Simulation summary

low-density a-InGaZnO₄ model with ρ = 4.75 g·cm⁻³, O atom (bonded to 2 Ga and 1 Zn; 3.07 Å from the defect) at interstitial H (charge +1; as a hydroxyl; nearest metals Ga at 2.4 Å, In at 2.6 Å, Zn at 2.8 Å, Ga at 3.2 Å and Zn at 3.3 Å) / HSE06 on r2SCAN geometries (remark: such values missed their lab check; a learned potential made the glass) / quadrupole coupling C_Q of ¹⁷O 3.71 MHz